DFT results

Formula  Symmetry  System  Functional  Mean atomic volume [Å³/atom]
HgTl<sub>2</sub>PbCl<sub>4</sub> (mercury thallium lead chloride)  C2/m  -1% (100) biaxial strain  r2SCAN+SOC  30.6